Computed values

Calculations on a potassium interstitial in HfSiO$_4$ (hafnium orthosilicate) (I4$_1$/amd, #141) with r2SCAN (remark: this charge state isn't settled) yield a Bader charge of the K atom (defect charge -3) of 0.70 e.